Computed values

According to DFT (r2SCAN), the (10-10) surface of YCu3Ga2 [P63/mmc] (3.5 Å film) has a work function of 4.06 eV.